First-principles data

bare a-HfO2, ligand transfer O* + COF2 → O-COF* + F*, which hands F to a top Hf atom (originally bonded to 5 O), 1.19 nm² cell / r²SCAN+rVV10 (remark: not checked against measurements; one patch of a glass that a learned potential made) / activation barrier (from the adsorbed state): 0.03 eV / transition-state energy (relative to the separated reactants): -2.19 eV / reverse barrier: 1.11 eV
gas-phase abstraction Al(CH3CH(CH3)O)(CH3)2 + OH → Al(CH3CH(CH3)O)(CH2)(CH3) + H2O / ωB97X-D3(BJ) / Hirshfeld charge on the Al in the first product: 0.58 e / O-H distance (new bond in the second product): 0.96 Å / O-H Mayer bond order (new bond in the second product): 1.00 / Hirshfeld charge on the O in the second product: -0.33 e
a-HfO2 on a-InGa3Zn2O8, O atom (bonded to 3 Ga at 1.86 to 2.02 Å and 1 Zn at 2.12 Å; 6.3 Å into the amorphous InGa3Zn2O8 from the interface) in a stack / r²SCAN ΔSCF on HSE06 geometries (remark: atoms' shifts narrowly missed their lab check; one small model of the interface) / core-level O 1s binding-energy shift (relative to the mean line inside the amorphous InGa3Zn2O8): 1.03 eV
amorphous multicomponent oxide with In, Ga and Zn cations in a mole ratio of 2:3:1, In atom (neighbours O at 2.11, 2.12, 2.14, 2.21, 2.31 and 2.40 Å; nearest metal Ga at 2.94 Å; 2.97 Å from the defect) at interstitial H (charge 0; as H on metal; nearest metals Zn at 1.9 Å, Zn at 1.9 Å, In at 2.8 Å, In at 3.0 Å and Ga at 3.2 Å) / r²SCAN (remark: a learned potential made the glass; this method's Ga and In couplings were 30 to 70% too small in two measured radicals; the isotropic part lacks core polarization; this form is never the stable one in HSE06) / isotropic ¹¹⁵In hyperfine coupling: -33.7 MHz / principal ¹¹⁵In hyperfine value (smallest in size): -32.9 MHz / principal ¹¹⁵In hyperfine value (middle in size): -34.0 MHz / principal ¹¹⁵In hyperfine value (largest in size): -34.3 MHz
iPr-dad adsorbed on Ni(111), iPr-dad: 1,4-diisopropyl-1,4-diazabutadiene / rev-vdW-DF2 (remark: this method missed its lab check) / adsorption energy (negative if bound): -2.66 eV / formation energy (against CH4(g), NH3(g) and H2(g)): 5.63 eV
Au adatom on free-standing 1H-MoSe2 monolayer with a MoSe_6 vacancy, one Mo removed with all six nearest Se / HSE06+rVV10 on r²SCAN+rVV10 geometries (remark: the same calculation in r2SCAN+rVV10 missed its lab check; the empty opening is metastable) / binding energy (at its deepest site, against the free atom, positive if bound): 4.76 eV / energy relative to an adatom on the pristine sheet (at its deepest site): -3.87 eV
lone gold (Au) atom on free-standing monolayer h-BN with an isolated B vacancy, lattice stretched 6% in both in-plane directions, where it lands / r²SCAN+rVV10 (remark: this method missed its lab check) / distance from the sheet's mid-plane: 0.81 Å
Rh [Fm-3m, #225], free-standing (110) nanofilm (thickness 0.67 nm), 5 atomic layers, with 9.8 Cl atoms/nm² adsorbed in an ordered layer on the top face / PBEsol on rescaled r²SCAN geometries (remark: not checked against measurements; the adsorbed atoms are so close that they probably repel and overlap) / adsorption energy per Cl atom (against ½ Cl2, negative if bound, without zero-point energy): -1.50 eV
gas-phase reaction ZrCl3(hfac) → ZrCl3 + hfac, hfac: hexafluoroacetylacetonato / a collision-limit estimate on r²SCAN-D4//PBE0-D3(BJ) (remark: not checked against measurements) / log10 of an upper bound on the high-pressure rate constant in s⁻¹ (200 °C): -33.3 / log10 of an upper bound on the high-pressure rate constant in s⁻¹ (300 °C): -23.9 / log10 of an upper bound on the high-pressure rate constant in s⁻¹ (400 °C): -17.3
hydroxylated α-Al2O3(0001), with 15.3 bridging OH per nm², reaction O-H* + O-MoCl4* → (O)2MoCl3* + HCl (later ligand exchange; following O-H* + MoCl5 → O-MoCl4* + HCl; the grafted Mo is bonded to one O of the surface), 1.37 nm² cell / RPBE//r²SCAN+rVV10 (remark: not checked against measurements; other bonds change too) / reaction energy (to the separated products): 0.43 eV / reaction energy (to the adsorbed products, before desorption): 0.18 eV / desorption energy of the gaseous product: 0.25 eV
RuAl [Pm-3m, #221], in tension along [110], other stresses relaxed / r²SCAN (remark: run without spin, though a magnetic state lies lower at the highest stress; past the first instability in r2SCAN) / true tensile stress (at 17.5% tensile strain): 35.1 GPa / true tensile stress (at 20% tensile strain): 37.1 GPa / true tensile stress (at 22.5% tensile strain): 38.3 GPa / true tensile stress (at 25% tensile strain): 38.8 GPa / true tensile stress (at 27.5% tensile strain): 38.9 GPa / true tensile stress (at 30% tensile strain): 38.4 GPa
hexagonal GaN, Nb replacing Ga (Nb_{Ga}), charge +2, no free-carrier scattering, 1e20 defects/cm³ / PBEsol (partly with r²SCAN force constants) + T-matrix and Boltzmann transport (remark: the same calculation in r2SCAN missed its lab check on dopants that give free carriers; the defect's scattering is probably a little low; from a small supercell, whose images affect the defect strongly) / mean phonon-defect scattering rate from the force-constant change alone (1 THz): 0.060 ns⁻¹ / mean phonon-defect scattering rate from the force-constant change alone (1.5 THz): 0.30 ns⁻¹ / mean phonon-defect scattering rate from the force-constant change alone (2 THz): 0.95 ns⁻¹ / mean phonon-defect scattering rate from the force-constant change alone (3 THz): 4.5 ns⁻¹ / mean phonon-defect scattering rate from the force-constant change alone (4 THz): 18 ns⁻¹ / mean phonon-defect scattering rate from the force-constant change alone (6 THz): 34 ns⁻¹
Cu2Sb [P4/nmm, #129] / PBEsol + Boltzmann transport (remark: the same calculation in r2SCAN missed its lab check) / phonon-limited resistivity at 373 K (along a): 10.8 μΩ cm / phonon-limited resistivity at 373 K (along c): 12.9 μΩ cm / phonon-limited resistivity at 373 K (averaged over directions): 11.4 μΩ cm
HfCp2Cl2 adsorbed on TiN(111), with a full layer of O in the places of the next N, coverage 1.08 per nm², intact / vdW-DF2 (remark: not checked against measurements; an idealized termination; a bond of the surface opens) / adsorption energy (negative if bound): -1.39 eV
rhombohedral AlF3, S replacing F (S_{F}) / DD-RSH-CAM (remark: this charge state isn't settled) / distance from the S atom to its nearest neighbour, F (charge +1): 1.69 Å / displacement of the S atom from the lattice site (charge +1): 1.02 Å / distance from the S atom to its nearest neighbour, Al (charge 0): 2.22 Å / displacement of the S atom from the lattice site (charge 0): 0.81 Å / distance from the S atom to its nearest neighbour, Al (charge -1): 2.12 Å / displacement of the S atom from the lattice site (charge -1): 0.83 Å
polar orthorhombic (Pca21) Hf0.5Zr0.5O2 with V on 6.25% of the cation sites and N on 3.12% of the anion sites, stress-free, one quasi-random Hf15Zr15V2O62N2 cell / r²SCAN (remark: not checked against measurements) / Hill bulk modulus: 186 GPa / Hill shear modulus: 99 GPa
TaN [P-62m, #189], neutral Ta vacancy (V_{Ta}) / PBEsol on r²SCAN geometries (remark: not checked against measurements) / formation energy (against bulk Ta): 2.95 eV
gas-phase reaction Sn(NMe2)3(OH) → Sn(NMe2)2(OH) + NMe2 / a collision-limit estimate on r²SCAN-D4//PBE0-D3(BJ) (remark: not checked against measurements) / log10 of an upper bound on the high-pressure rate constant in s⁻¹ (200 °C): 0.2 / log10 of an upper bound on the high-pressure rate constant in s⁻¹ (300 °C): 3.7 / log10 of an upper bound on the high-pressure rate constant in s⁻¹ (400 °C): 6.1
wurtzite-type CoO(0001) surface with a bridging OH coverage of 5.7 nm⁻² (model of the native oxide of Co), reaction OH* + BuPO3H2 → O2P(OH)Bu* + H2O (BuPO3H2 = butylphosphonic acid), 1.40 nm² cell / r²SCAN+rVV10 / length of the new Co-O bond in the product: 2.17 Å
amorphous multicomponent oxide with In, Ga and Zn cations in a mole ratio of 1:3:2, Zn atom (bonded to 4 O at 1.90 to 2.07 Å), defect-free, quenched sample 2 / HSE06 on r²SCAN geometries (remark: such values missed their lab check; a learned potential made the glass) / quadrupole coupling C_Q of ⁶⁷Zn: -22.6 MHz
*CH3C → *CH2C + *H on t-MoSi2(112) (tetragonal phase, Si-terminated) / optB88-vdW//rev-vdW-DF2 (remark: not checked against measurements; the surface itself rearranges) / reaction energy (each species adsorbed separately): 0.14 eV
GaAs [F-43m, #216], in tension along [110], other stresses relaxed / r²SCAN (remark: not checked against measurements) / engineering tensile strain at the peak stress: 25 %
the gas-phase dissociative electron attachment e⁻ + Co(SiCl3) → Co + SiCl3⁻ / PBE0-D3(BJ)//ωB97X-D3(BJ) (remark: not checked against measurements) / thermochemical threshold energy at 0 K: -0.20 eV
amorphous SiO2 surface with OH at an areal density of 4.1 nm⁻², Cl atom (in Cl4HOSi2; bonded to Si; one of 4 alike) of the adsorbed product of the step O-Si(SiCl3)Cl2* + H2O → O-Si(SiCl3)Cl(OH)* + HCl (earlier: Si2Cl6 binds at O-H and loses Cl as HCl; SiCl3 = trichlorosilyl), coverage 0.69 per nm² / r²SCAN ΔSCF on r²SCAN+rVV10 geometries (remark: its lab check passed, but had no case like this; one small patch, and a learned potential made the glass; the surface is metastable, as it has a lower form; the product may have lower forms) / core-level Cl 2p3/2 binding energy (from the vacuum level of the adsorbate-free surface, calibrated to one measured line): 205.76 eV
amorphous multicomponent oxide with In, Ga and Zn cations in a mole ratio of 3:1:1, H that isn't a hydroxyl's at an O vacancy holding one H (charge 0; with one electron trapped on metals) / r²SCAN (remark: not checked against measurements; a learned potential made the glass; such forms are almost never the stable ones; most sites may ionize in a larger cell) / isotropic ¹H hyperfine coupling (mean over 5 sites): 81 MHz / isotropic ¹H hyperfine coupling (lowest of 5 sites): 35 MHz / isotropic ¹H hyperfine coupling (highest of 5 sites): 124 MHz / scatter (1σ) of the isotropic ¹H hyperfine coupling (over 5 sites): 37 MHz
ligand loss from Nb(N(CH3)2)3* to give Nb(N(CH3)2)2* and N(CH3)2* on silicon-terminated NbSi2(10-12) / rev-vdW-DF2 (remark: the surface itself rearranges; the barrier may be too low, as DFT didn't follow the whole path) / Nb-N distance in the transition state (breaking bond): 3.99 Å / magnitude of the transition state's imaginary frequency (rigid slab): 86 cm-1 / net Bader charge on the adsorbate in the transition state: -0.29 e / zero-point correction to the forward barrier: -0.07 eV
gas-phase ligand exchange Cu(dmap)2 + BH3 → CuH(dmap) + BH2OCH(CH2N(CH3)2)(CH3), dmap: 1-dimethylamino-2-propoxide / r²SCAN-D4//ωB97X-D3(BJ) (remark: not checked against measurements) / reaction enthalpy at 298 K: -50.9 kJ/mol
Cu [Fm-3m, #225], free-standing (100) nanofilm (thickness 0.72 nm), 4 atomic layers, with 7.8 F atoms/nm² adsorbed in an ordered layer on the top face / r²SCAN / relaxed interlayer spacing (layers 1 and 2 from the top): 1.776 Å / relaxed interlayer spacing (layers 2 and 3 from the top): 1.817 Å / relaxed interlayer spacing (layers 3 and 4 from the top): 1.739 Å
*Mo(NH3)I4 → *Mo(NH2)(HI)I3 on β-Mo2N(001) (Mo/N termination) / harmonic transition-state theory on r²SCAN+rVV10//rev-vdW-DF2 (remark: the same calculation in rev-vdW-DF2 missed its lab check on barriers; the program warned about an electronic state; close to its periodic image, so may depend on the cell's size; only an estimate, as no saddle converged; a reactant or product has no intact minimum) / log10 of the backward rate constant in s⁻¹ (300 °C): -3.6
coherent rutile TiO2/ZrO2 multilayer with periodic (001) stacking, 3 and 3 cation planes in turn, stress-free, space group Amm2, the ideal rutile cell's axes a ≤ b, single domain at 0 K and fixed strain / PBEsol (remark: the same calculation in r2SCAN+rVV10 missed its lab check; the cell is polar, so this may be a frozen ferroelectric's response; undoped rutile TiO2 comes out much too soft) / permittivity between fields of ±1 MV/cm (normal to the layers): 84.7 / polarization induced by 1 MV/cm (normal to the layers): 7.41 μC/cm² / energy density stored at 1 MV/cm (normal to the layers): 3.68 J/cm³
gaseous AlCl(NHtBu)⁻, anion of: (tert-butylamido)chloroaluminium / ωB97M-V//ωB97X-D3(BJ) / ground-state spin multiplicity: 1
N2H4 + F → NH2NH + HF reaction with all species adsorbed on Ir(211) / RPBE//rev-vdW-DF2 (remark: the top lies below the separated reactants or products) / activation barrier from the separately adsorbed reactants: 0.25 eV